yttrium scandium gold germanide YScAu2Ge2 (space group P3m1, no. 156), under biaxial strain of +1.6% in the (0001) plane, other dimensions fixed by GGA-PBEsol (remark: without LO-TO splitting) → ω_max(Γ) 226 1/cm
Rb2K3AgO2Te (space group Pmm2, no. 25), under biaxial strain of +3% in the (100) plane, other dimensions fixed by r²SCAN → nearest-neighbor distance averaged over all atoms 2.640 Å, shortest center-to-vertex distance in the K coordination polyhedron 2.707 Å, largest K–ligand distance in the first coordination shell 2.864 Å
Ir2SbAsSe2 (space group P21), -1.5% uniaxial strain along [001] by r²SCAN (remark: without LO-TO splitting) → ω_max(Γ) 266 1/cm
W3Mn (space group Cmmm) by SevenNet-l3i5 (machine-learned potential) (remark: doubtful: it relaxed to a cell whose proportions differ from the given one's by over 8%) → Hill shear modulus 78.65 GPa, VRH Young's modulus 217.7 GPa, Poisson's ratio (Hill) 0.384, v_L (polycrystal) 4.973 km/s, speed of sound (shear waves, polycrystal) 2.156 km/s, θ_D from elastic constants 294.8 K